DFT results

D022-Ga3Ti (I4/mmm, No. 139), (101) surface plane by r2SCAN -> surface formation energy 1.4 J/m^2
Pr2MoB2O9 (P-1) by HSE06 -> crystallographic density Dx 4.95 g/cm³, energy relative to competing phases 6 meV atom⁻¹
K3SbSe3 (P2_13, No. 198), temperature: 600, bands: hse06, doping: 21 by Boltzmann transport with scattering in proportion to the density of states (r2SCAN's bands fitted to HSE06's, with spin-orbit coupling) -> S (n-type, 10²¹ cm⁻³, 600 K, 1/τ ∝ DOS) -242 μV/K, S (p-type, 10²¹ cm⁻³, 600 K, 1/τ ∝ DOS) 214 μV/K
tetragonal yttrium oxychloride by r2SCAN -> modulus of rigidity (G) 37 GPa, Young's modulus 96 GPa
CuAlTe2 (copper aluminum ditelluride) (P-4m2, No. 115), carriers: electrons by PBEsol, with HSE06's band energies -> percentage of n-type resistivity due to acoustic-phonon scattering, rounded to the nearest 5% 5 %, HSE06 electron DOS effective mass 0.44 m_0
B2 NiAl (Pm-3m) by r2SCAN -> crystallographic density Dx 6.06 g/cm³, energy relative to competing phases -57 meV atom⁻¹, cohesive energy per atom 4.80 eV/atom, density of states at the Fermi level 0.39 per eV per atom; vs observed: density 5.86 g/cm³
LaBi3Ge3Se3S9 (Cc) by r2SCAN -> theoretical energy gap 1.9 eV
TlCu3In6SnSe13 (R3) by r2SCAN+rVV10 -> E_form -0.5 eV/atom
LiLuF4 (lithium lutetium fluoride) (P4/nbm, No. 125) by r2SCAN -> high-frequency dielectric constant ε∞ 2.30, lowest zone-centre optical mode frequency 98 cm^-1, ω_max(Γ) with LO–TO splitting 599 cm^-1
GaN3W (Cc, No. 9), (111) surface plane by r2SCAN (remark: may be polar) -> surface formation energy 1.1 J/m^2
Li7Si2 (P-3m1, No. 164) by r2SCAN -> modulus of rigidity (G) 28 GPa, Young's modulus 66 GPa
CuHg2InS4 (I-42m, No. 121), temperature: 300 by r2SCAN (remark: without scattering by electrons) -> lattice thermal conductivity along the most conductive direction at room temperature (BTE, r2SCAN) 1.87 W/mK, direction-averaged phonon thermal conductivity of the isotopically pure crystal at room temperature from the Boltzmann transport equation with r2SCAN 1.56 W/mK, phononic thermal conductivity κph parallel to the crystallographic a axis at room temperature from the BTE at the r2SCAN level 1.87 W/mK, lattice thermal cond. κ_latt ∥ b (T = 300 K, r2SCAN, Boltzmann eq.) 1.87 W/mK, phonon thermal conductivity along the c axis at room temperature from r2SCAN Boltzmann transport calculations 0.94 W/mK
NbTa (Pm-3m, No. 221) by r2SCAN -> ρ(300 K) 16 μΩ cm; vs observed: Nb0.5Ta0.5 (alloy, Im-3m): resistivity 16.66 μΩ cm (300 K, drawn wire)
Ba4Nb3O10 (I4/mmm, No. 139) by r2SCAN -> magnetic moment per atom 0.0 μB/atom
CdGaInP4Sn (P222, No. 16) by r2SCAN+rVV10 -> cell volume per atom 24 Å3/atom
GeSnTe2 (R3m, No. 160) by Boltzmann equation in r2SCAN+rVV10 -> fraction of the phonon thermal conductivity carried by interband tunneling at room temperature (r2SCAN BTE) 1.60 %, κL,max/κL,min at room temperature (r2SCAN, BTE) 7.24, r2SCAN BTE phonon thermal conductivity κph in the direction of poorest heat conduction at room temperature 0.62 W/mK, mean relative phonon linewidth at room temperature (BTE, r2SCAN) 1.63 %, directionally averaged lattice thermal conductivity κL at room temperature from the r2SCAN phonon BTE 3.22 W/mK
Ra2AuP (Fm-3m) by r2SCAN -> magnetic moment per atom 0.0 μB/atom
Lu2ZrO5 (Cmc21) by r2SCAN, quasi-harmonic to first order -> direction-averaged linear expansion coefficient αL(300 K) computed with the r2SCAN functional 4.0 ×10⁻⁶ K⁻¹, mean linear CTE (300–1000 K, r2SCAN) 5.1 ×10⁻⁶ K⁻¹, r2SCAN-calculated mean Grüneisen constant at room temperature 0.84, r2SCAN thermal pressure coefficient at room temperature 1.84 MPa/K, r2SCAN a-axis CTE at room temperature 3.9 ×10⁻⁶ K⁻¹, r2SCAN b-axis CTE at room temperature 2.8 ×10⁻⁶ K⁻¹
Pd9Sb9Ti7 (C2, No. 5) by r2SCAN -> electron group velocity at the Fermi surface 1.28 10⁵ m/s
HgSnF6 (P-1) by r2SCAN -> E_form -2.3 eV/atom
CsGe4Te4Ti4 (Cmmm, No. 65) by PBEsol -> ρ(300 K) 26 μΩ cm
AsCs3Te3 (C2/c, No. 15), temperature: 300 by r2SCAN+rVV10 -> phonon thermal conductivity along the c axis at room temperature from r2SCAN Boltzmann transport calculations 0.30 W/mK
Ge5Sb2Te8 (P-3m1) by r2SCAN+rVV10 -> modulus of rigidity (G) 30 GPa, Young's modulus 72 GPa
BiGa3InKNa3Sb15 (Pm, No. 6) by Boltzmann equation in r2SCAN+rVV10 -> fraction of the phonon thermal conductivity carried by interband tunneling at room temperature (r2SCAN BTE) 18.00 %, κL,max/κL,min at room temperature (r2SCAN, BTE) 3.61, r2SCAN BTE phonon thermal conductivity κph in the direction of poorest heat conduction at room temperature 0.35 W/mK, mean relative phonon linewidth at room temperature (BTE, r2SCAN) 3.90 %, directionally averaged lattice thermal conductivity κL at room temperature from the r2SCAN phonon BTE 0.67 W/mK
CaTa6O12 (Imm2) by r2SCAN -> energy width of the hyperbolic regime 0.06 eV, C* 6, L* 53, redness (a*) -6, CIE b* 1, minimum plasma energy over polarizations 1.04 eV
Fe8Te10Tl5 (I4/m, No. 87) by r2SCAN -> modulus of rigidity (G) 14 GPa, Young's modulus 36 GPa
CaC2 (calcium carbide) (I4/mmm, No. 139) by r2SCAN -> magnetic moment per atom 0.0 μB/atom
AlMg2O6V (R3, No. 146) by GW (G0W0 from r2SCAN) -> theoretical energy gap 4.1 eV
AsGeTi (P4/nmm, No. 129), spin-orbit: if heavy by phonons alone in r2SCAN, at 300 K -> intrinsic (phonon-limited) resistivity ρe-ph at room temperature (r²SCAN plus SOC correction, if any) 23.65 μΩ cm, electron λ_mfp (300 K, r2SCAN, any SOC correction applied) 7.6 nm
Ca2CoO6V (P2_1/c, No. 14) by Meep, on r2SCAN+U with the gap of HSE06 -> extinction ratio of the wire-grid polarizer at 365 nm 20.1 dB, WGP transmittance T at λ = 365 nm 70 %
(C2H6)(CH4)(HCl)2(PCl2F) (P1, No. 1) by r2SCAN+rVV10 -> cell volume per atom 14 Å3/atom
CNY3 (Imm2, No. 44), spin-orbit: if heavy by linear response in r2SCAN -> electron-phonon coupling constant λ 0.18